Simulation summary

r²SCAN gives trigonal InGaNAs in P3m1, No. 156 a cell length a of 3.767 angstrom, a lattice constant c of 6.181 angstrom, a volumetric mass density of 5.980 g cm⁻³, an average nearest-neighbor distance of 2.137 angstrom and a mean Ga NN distance of 1.954 angstrom.